{"formula": "Al on Si's site near the interface of SiO2 on the polar faces of 4H-SiC", "case": "0.6 Å into the 4H-SiC from interface 1, the Si face, (0001), of 4H-SiC against SiO2, at a site bonded to 3 C + 1 O", "xc": "DFT-r2SCAN", "remark": "one site in one model; shallow levels aren't counted", "trap charge state in equilibrium with E_F at E_v of 4H-SiC [e]": 0.00, "thermodynamically stable charge state with the Fermi level at the 4H-SiC CBM [e]": -1}